Q: What does r²SCAN give for the (21-31) surface of Hf2Ta2Al3 (P6/mmm)?
A: The vacuum work function is 4.08 eV.

Task: estimate the HSE06 result for Ag3Na3Sb2 (R-3m).
Answer: computed band gap 0.65 eV

Task: estimate the r²SCAN result for a (11-20) slab of Au2Ta (P6/mmm).
Answer: vacuum work function 5.37 eV

Task: estimate the HSEsol result for Cu4MnSe4 (I-42m) (remark: the magnetic order is undecided).
Answer: largest atomic magnetic moment 3.97 Bohr magnetons, magnetic polarization J 0.20 T and lowest energy among non-FM spin configurations, referenced to FM 49 meV per magnetic atom

Q: What does r2SCAN+U give for Fe2GeO5 (P-1)?
A: The E_f is -1.75 eV atom⁻¹.

Task: estimate the r2SCAN+U result for RbCr4O8 (I4/m).
Answer: largest atomic magnetic moment 2.01 Bohr magnetons, magnetic polarization J 0.73 T, absolute spin polarisation at the Fermi level 100 % and lowest energy among non-FM spin configurations, referenced to FM 30 meV per magnetic atom

Task: estimate the r2SCAN+rVV10 result for Cu2GeS3TeZn (P1).
Answer: K_0 76 GPa

Q: What does r2SCAN+DMFT at 600 K with a fixed double counting give for Co5Ga2Mn (I4/mmm)?
A: The spectral weight on magnetic ions normalised to the total at the poorer edge of the DMFT energy gap, assigned 0 if there is no gap or a broad band sets it is 0.00 % and the average long-lived magnetic moment of the Mn atoms from DMFT is 3.22 Bohr magnetons.

Q: What does r²SCAN give for Ca2Ni3P4 (P-4m2)?
A: The mass density is 4.59 g cm⁻³, the formation energy with respect to competing phases is 21 meV atom⁻¹, the atomisation energy per atom is 4.43 eV atom⁻¹ and the DOS at E_F is 0.45 per eV per atom.

Q: What does G0W0 with the Wannier-Mott model (from r2SCAN) give for Zr3WN6 (Ia-3) (remark: with the binding by the Wannier-Mott model)?
A: The computed G0W0+BSE optical gap is 1.66 eV and the G0W0-BSE energy of the first direct exciton is 1.66 eV.

Task: estimate the r²SCAN result for a (100) slab of Ca2O8Zr3 (C2/m).
Answer: γ_surf 0.80 J m⁻²

Q: What does derived from r2SCAN and from the RPA on the volume (on r2SCAN's orbitals) give for tripotassium antimonide (P6_3/mmc)?
A: The RPA-induced shrinkage is 2.2 %.